At the MACE-MPA-0 (machine-learned potential) level, cubic LaTiO3 (Pm-3m, #221) shows an enthalpy of formation of -3.34 eV per atom. At the PBE+D3(BJ) level, SnGeS3Se (P3m1, #156) (SL with (m, n) = (2, 2)) shows an enthalpy of formation of -0.35 eV per atom. According to WC, FePdPt2 (P4/mmm, #123) (remark: doubtful: it includes the strain energy of another functional's geometry) has an enthalpy of formation of -0.18 eV per atom. At the MACE-MPA-0 (machine-learned potential) level, LaYH2O4 (P-1, #2) (SL with (m, n) = (2, 2)) shows an enthalpy of formation of -2.77 eV per atom. According to SevenNet-l3i5+D3(BJ) (machine-learned potential), a two-dimensional crystal of ordered InTe0.5Se0.5 has an enthalpy of formation of -0.31 eV per atom. At the r²SCAN level, Hf2S2TeSe (P3m1) (1 + 1 superlattice) (remark: doubtful: it includes the strain energy of another functional's geometry) shows an enthalpy of formation of -1.53 eV per atom. At the vdW-DF-cx level, PdPtGeSi (Pm, #6) (SL with (m, n) = (1, 1)) (remark: doubtful: it includes the strain energy of another functional's geometry) shows an enthalpy of formation of -0.55 eV per atom. At the PET-OMAD-S (machine-learned potential) level, Pb4S2SeTe (Pm, #6) shows an enthalpy of formation of -0.46 eV per atom. According to PET-MAD-S 1.6+D3(BJ) (machine-learned potential), ordered Cd0.25Mg0.75Se (Cm, #8) has an enthalpy of formation of -1.29 eV per atom. According to GGA-PBEsol, HfZrPd2Sn2 (P-4m2, #115) (SL with (m, n) = (2, 2)) has an enthalpy of formation of -0.80 eV per atom. At the LDA level, TaNbW2Mo2 (Aem2, #39) (SL with (m, n) = (2, 2)) shows an enthalpy of formation of -0.08 eV per atom. At the GGA-PBE level, Sc2TaNbO8 (Cmmm, #65) (SL with (m, n) = (1, 1)) shows an enthalpy of formation of -3.08 eV per atom. At the LDA level, Li2SrNb2O7 (I4/mmm, #139) shows an enthalpy of formation of -2.96 eV per atom. According to r²SCAN, Sr4As2O (I4/mmm) has an enthalpy of formation of -1.87 eV per atom. According to LDA, a two-dimensional crystal of ordered GaSe0.5S0.5 has an enthalpy of formation of -0.60 eV per atom. At the LDA level, AgPtCuAl (P4/mmm, #123) (SL with (m, n) = (1, 1)) shows an enthalpy of formation of -0.40 eV per atom. At the GGA-PBEsol level, AgNi2Sn (Pmm2, #25) shows an enthalpy of formation of -0.03 eV per atom. At the LDA level, YBiO2Cl2 (P21/m, #11) (SL with (m, n) = (2, 2)) shows an enthalpy of formation of -2.53 eV per atom. According to SevenNet-0 (machine-learned potential), FeCoPt3PdNi2 (Pmm2, #25) (SL with (m, n) = (1, 1)) has an enthalpy of formation of 0.00 eV per atom. According to GGA-PBEsol, Heusler LiAg2Sn has an enthalpy of formation of -0.26 eV per atom. At the GGA-PBEsol level, VNbAsP (Imm2, #44) shows an enthalpy of formation of -0.82 eV per atom. According to PET-MAD-S 1.6+D3(BJ) (machine-learned potential), MgCdZn2S3Te (Pmm2) (2 + 2 superlattice) has an enthalpy of formation of -1.00 eV per atom. At the PET-OMAD-S (machine-learned potential) level, Ag3Au3In2 (P-6m2, #187) shows an enthalpy of formation of -0.10 eV per atom. At the r²SCAN level, Pb2HfTiN4 (Cm, #8) (SL with (m, n) = (1, 1)) shows an enthalpy of formation of -0.81 eV per atom. According to GGA-PBE, CsRbSnCl6 (F-43m) (1 + 1 superlattice) has an enthalpy of formation of -1.66 eV per atom. According to GGA-PBE, Sn2ZrRuO6 (R3m, #160) has an enthalpy of formation of -1.68 eV per atom. According to LDA, CoNiGeSi (Pm) (2 + 2 superlattice) (remark: doubtful: it includes the strain energy of another functional's geometry) has an enthalpy of formation of -0.47 eV per atom. At the r²SCAN level, CuNiInSb (P21, #4) (SL with (m, n) = (2, 2)) (remark: doubtful: it includes the strain energy of another functional's geometry) shows an enthalpy of formation of -0.04 eV per atom. According to PBE+D3(BJ), Al2SbAs (Pca21) (2 + 2 superlattice) has an enthalpy of formation of -0.22 eV per atom. According to PET-OMAD-S (machine-learned potential), TaVNb2As2P2 (Pmn21, #31) (SL with (m, n) = (2, 2)) has an enthalpy of formation of -0.84 eV per atom. At the WC level, MgCdSi2As2P2 (C2) (1 + 1 superlattice) (remark: doubtful: it includes the strain energy of another functional's geometry) shows an enthalpy of formation of -0.25 eV per atom. According to PBE+D3, alpha-ThSi2-type LaSi2 (remark: doubtful: it includes the strain energy of another functional's geometry) has an enthalpy of formation of -0.69 eV per atom. In experiments on it, the formation enthalpy is -44.4 kcal/mol (298 K).